First-principles data

According to DD-PBE0 on HSE06 geometries, copper replacing zinc in zinc monoxide (charge 0, spin 1/2, about Cs symmetry, nucleus: Zn with 4 O at 1.97 Å, 3.23 Å from the atom with the most spin) (remark: its structure isn't quite that of the measured centre; the isotropic part lacks core polarization) has an isotropic part of the zinc-67 hyperfine coupling of 0.69 MHz and a ⁶⁷Zn anisotropic hyperfine constant b (A∥ = a + 2b) of 0.32 MHz. At the r²SCAN on HSE06 geometries level, manganese replacing gallium in indium gallium zinc oxide (space group P2/m) (Ga and Zn ordered in rows, charge 0, spin 2, about Cs symmetry, nucleus: Zn with 4 O at 1.97 to 2.03 Å, 3.13 Å from the atom with the most spin, mean of 2 alike) (remark: the isotropic part lacks core polarization) shows an isotropic part of the zinc-67 hyperfine coupling of 2.40 MHz and a ⁶⁷Zn anisotropic hyperfine constant b (A∥ = a + 2b) of 0.17 MHz.